Formula & Symmetry & Case & Functional & DOS within ~0.4 eV of EF [states/eV per atom] \\
\hline
PtCu2 & I41/amd & - & optB88-vdW & 0.506 \\
Sc6P2Te3S & P-1 & P-site Se (SeP), site fraction 1/6 & PBEsol & 0.452 \\
Cu4Ge2S2TeSe3 & P1 & - & LDA & 0.298 \\
D022 TiAl$_{3}$ & - & Bi-for-Al substitution (site 2 of 2), substituted fraction x = 1/27 & rev-vdW-DF2 & 0.410 \\
MoN & Pm-3m & F substituting for N, 1 in 12 & MS-B86bl & 0.392 \\
TaNbC2 & P-1 & neutral C vacancy (site 5 of 5), 32-atom cell & r2SCAN & 0.340 \\
Zr3CN2 & P-6m2 & - & HSE06 & 0.213 \\
PdCuSn4 & Fmmm & Cd substituting for Cu, 1 in 4 & r2SCAN & 0.384 \\
V3GaN & Cmcm & neutral vanadium vacancy (Vac(V)) (site 1 of 2), supercell of 30 atoms & HSE06 & 0.476 \\
CaMg6La & P-6m2 & - & PBEsol & 0.762 \\
Ca2Pd2CuGe3 & Pm & - & rev-vdW-DF2 & 0.549 \\
Cr2Mn3Al & P4/mmm & Cr-site vanadium, site fraction 1/8 & PBEsol & 0.801 \\